compound; system; functional; remark; core-level Zr 3d5/2 binding-energy shift (relative to the substrate's own line) [eV]
clean (-111)-oriented monoclinic ZrO2 surface; "surface Zr atom (bonded to 6 O, and to N of the adsorbate; 1.1 Å below the adsorbate-free surface's top heavy atom) beside intact adsorbed HNMe2, 0.75 nm⁻² coverage"; HSE06 ΔSCF on r2SCAN+rVV10 geometries; "its lab check passed, but had no case like this; less sure for a transition metal in a compound"; 0.12